Calculated properties

Formula; Space group; Case; Theory; Average DOS within approximately ±0.2 eV of the Fermi level [states/eV per atom]
Ir2La5; C2/c, No. 15; (001) surface, 3.6 Å thick; optB88-vdW; 1.354